| formula | symmetry | method | remark | energy of mixing from Nb3W and Mo3W in the Pm-3n structure [meV/atom] |
|---|---|---|---|---|
| NbMo2W | Ama2, No. 40 | vdW-DF3-opt1 | doubtful: it includes the strain energy of another functional's geometry | -26.00 |